Simulation summary

We ran DFT-PBEsol on the band of the C-H stretch of CH bonded to two C and Mg (5 modes per cell) at the reacting site after the step O-SiMe3* + MgCp2 → O-Mg(C5H5)* + Si(C5H5)Me3 (earlier: SiMe3(NMe2) binds at O-H and loses NMe2 as HNMe2) on α-cristobalite SiO2(101) with 4.9 single silanols per nm² (1.6 nm² cell) (remark: such values missed their lab check in r2SCAN+rVV10; the product may have lower forms) and found that its ω_harm (intensity-weighted mean) is 3129 1/cm.